Calculated properties

formula  case  functional  remark  ¹⁷O NMR quadrupolar coupling parameter C_Q [MHz]  EFG tensor asymmetry
amorphous InGaZnO4 of low density (4.75 g/cm³)  O atom (bonded to 2 In and 2 Zn at 1.99 to 2.32 Å), defect-free, quenched sample 8  DFT-r2SCAN  such values missed their lab check; a learned potential made the glass  3.38  0.64